Computed values

According to optB86b-vdW, a neutral W antisite on the Co site (next to 8 Co, 2 Nb, 1 Ta and 1 W) in TaNbWCo9 [Amm2, #38] (supercell size: 24 atoms, reference: pure elements) (remark: doubtful: it includes the strain energy of another functional's geometry) has a formation enthalpy of 1.53 eV. According to DFT (PBEsol), neutral interstitial In in Y6In2CO [Fm-3m, #225] (supercell size: 30 atoms, reference: pure elements) has a formation enthalpy of 3.62 eV. At the hybrid DFT (HSE06) level, the neutral Mo vacancy (next to 3 Al, 10 Mo and 1 Ti) in TiMo6Al [C2/m, #12] (supercell size: 24 atoms, reference: pure elements) (remark: doubtful: it includes the strain energy of another functional's geometry) shows a formation enthalpy of 3.37 eV. At the DFT (r2SCAN) level, the neutral S vacancy in Na2Nb2Se3S [P3m1, #156] (supercell size: 32 atoms, reference: pure elements) shows a formation enthalpy of 4.49 eV. According to hybrid DFT (HSE06), a neutral S interstitial in Mg2STe [I-42d] (32-atom cell, from the pure elements) has a formation enthalpy of 0.91 eV. According to DFT (PBEsol), a neutral Y vacancy (site 3 of 4) in Y6ScInN8 [P2/m] (32-atom cell, from the pure elements) has a formation enthalpy of 9.07 eV. At the PET-OMAD-S (machine-learned potential) level, a neutral Pt-on-Se antisite (site 5 of 6) in HfZrPtSe6 [P3m1] (36-atom cell, from the pure elements) (remark: doubtful: it includes the strain energy of another functional's geometry) shows a formation enthalpy of 1.94 eV. According to hybrid DFT (HSE06), a neutral H interstitial in Ta2NbMoB4 [Amm2] (24-atom cell, from the pure elements) (remark: doubtful: it includes the strain energy of another functional's geometry) has a formation enthalpy of 0.89 eV. At the r2SCAN+D3(BJ) level, a neutral Ti antisite on the Na site in Na2TiF6 [P-31m, #162] (supercell size: 27 atoms, reference: pure elements) (remark: doubtful: the run may have ended in a false, metastable or unconverged electronic or spin state) shows a formation enthalpy of 0.74 eV. At the rev-vdW-DF2 level, the neutral Cu vacancy (site 1 of 2) in MgCu2 [P63/mmc, #194] (36-atom cell, Cu-rich growth conditions) (remark: doubtful: it includes the strain energy of another functional's geometry) shows a formation enthalpy of 0.89 eV. At the PET-MAD-S 1.6 (machine-learned potential) level, the neutral Ti vacancy (site 2 of 3) in Ti4Ni2P3 [Amm2, #38] (supercell size: 36 atoms, reference: pure elements) shows a formation enthalpy of 1.82 eV. According to DFT-LDA, the neutral Si vacancy (site 3 of 4) in Ge5Si7 [P-4m2, #115] (48-atom cell, Ge-rich growth conditions) (remark: doubtful: it includes the strain energy of another functional's geometry) has a formation enthalpy of 3.07 eV. At the hybrid DFT (HSE06) level, neutral interstitial Sc in Sc4SbTe3 [Cmmm, #65] (supercell size: 32 atoms, reference: pure elements) (remark: doubtful: it includes the strain energy of another functional's geometry) shows a formation enthalpy of 2.94 eV. At the PET-OMat-S (machine-learned potential) level, a neutral Mg vacancy in MgLa7 [Fm-3m] (32-atom cell, Mg-rich) shows a formation enthalpy of 1.61 eV. According to optPBE-vdW, a neutral Se antisite on the Ag site in Ag4SnSe5 [I4/m, #87] (supercell size: 40 atoms, reference: pure elements) (remark: doubtful: it includes the strain energy of another functional's geometry) has a formation enthalpy of 0.52 eV. According to DFT (r2SCAN), the neutral La vacancy in Sr2LaMn2O7 [I4mm, #107] (supercell size: 48 atoms, reference: pure elements) (remark: doubtful: two programs disagree under PBEsol) has a formation enthalpy of 8.30 eV. At the hybrid DFT (HSE06) level, the neutral As vacancy (8-fold site) in TaAs2 [C2/m, #12] (36-atom cell, Ta-rich growth conditions) (remark: doubtful: it includes the strain energy of another functional's geometry) shows a formation enthalpy of 2.47 eV. According to hybrid DFT (HSE06), the neutral O vacancy (site 4 of 12) in BaPdI4O12 [P1, #1] (supercell size: 36 atoms, reference: pure elements) has a formation enthalpy of 1.58 eV. According to DFT-LDA, the neutral Te vacancy (next to 3 Ge) in Ge2Bi2S2Te3 [R3m, #160] (supercell size: 36 atoms, reference: pure elements) (remark: doubtful: it includes the strain energy of another functional's geometry) has a formation enthalpy of 2.41 eV. At the r2SCAN+D3(BJ)-ATM level, the neutral S vacancy (site 6 of 10) in W4MoS10 [R3m, #160] (supercell size: 45 atoms, reference: pure elements) shows a formation enthalpy of 3.24 eV. According to r2SCAN+SOC, a neutral Ga-on-Y antisite in Y2Cu2Ga [C2/m] (35-atom cell, from the pure elements) (remark: doubtful: it includes the strain energy of another functional's geometry) has a formation enthalpy of 0.47 eV. According to r2SCAN+rVV10, the neutral Co vacancy in ZrCo3Ni3Ge6 [P31m, #157] (supercell size: 39 atoms, reference: pure elements) has a formation enthalpy of 0.73 eV. According to DFT (PBEsol), neutral interstitial O in Ta2W3MoN6 [Cm, #8] (supercell size: 36 atoms, reference: pure elements) has a formation enthalpy of 3.62 eV. According to r2SCAN+rVV10+SOC, the neutral Ag vacancy (next to 5 Ag and 7 Cu) in Ag3Cu4 [P1, #1] (35-atom cell, Cu-rich growth conditions) (remark: doubtful: it includes the strain energy of another functional's geometry) has a formation enthalpy of 1.44 eV. At the N12 level, the neutral C vacancy in Y2PtNiC [P4/mmm, #123] (supercell size: 30 atoms, reference: pure elements) shows a formation enthalpy of 0.30 eV. According to DFT-LDA, a neutral Al vacancy (site 3 of 3) in InGa3Al3Sb7 [P1] (28-atom cell, from the pure elements) (remark: doubtful) has a formation enthalpy of 2.29 eV. According to SevenNet-l3i5+D3(BJ) (machine-learned potential), the neutral S vacancy (3-fold site) in Bi4As2S3 [P-3m1, #164] (supercell size: 36 atoms, reference: pure elements) has a formation enthalpy of 1.27 eV. According to SCAN+rVV10, the neutral Pt vacancy (site 2 of 3) in TiPt3SSe7 [Cm, #8] (supercell size: 24 atoms, reference: pure elements) (remark: doubtful: it includes the strain energy of another functional's geometry) has a formation enthalpy of 3.41 eV. At the DFT (PBEsol) level, the neutral In vacancy (site 4 of 4) in In4Al2P3As3 [Pmm2, #25] (supercell size: 24 atoms, reference: pure elements) shows a formation enthalpy of 2.52 eV. According to optB88-vdW, neutral interstitial O in BaNbP2O8 [C2/m, #12] (supercell size: 36 atoms, reference: pure elements) (remark: doubtful: it includes the strain energy of another functional's geometry) has a formation enthalpy of -3.24 eV. At the PET-OMAD-S (machine-learned potential) level, a neutral Al vacancy in HfPtAl [P31m] (27-atom cell, from the pure elements) shows a formation enthalpy of 2.25 eV. According to DFT (r2SCAN), the neutral Al vacancy in MgAu8Al2 [P-1, #2] (supercell size: 33 atoms, reference: pure elements) (remark: doubtful) has a formation enthalpy of 1.53 eV.